(111)-oriented polar orthorhombic Hf₀.₅Zr₀.₅O₂ (space group Pca2_1) between short-circuited (0001)-oriented ruthenium electrodes, 6 cation planes thick, ordered alloy, hcp Ru strained to fit the film, abrupt single-domain model, polarization counted from cubic fluorite, with In in place of all the outermost cations and 1/2 O removed for each outermost cation at its top interface, polarized away from the top interface, at the interface that the polarization points toward by r2SCAN+rVV10 (remark: not checked against measurements) => areal density of Hf(film)–Ru(electrode) contacts 13.3 per nm², length of the shortest contact between hafnium in the film and ruthenium in the electrode 3.02 Å, mean contact distance d(Hf_film–Ru_electrode) 3.32 Å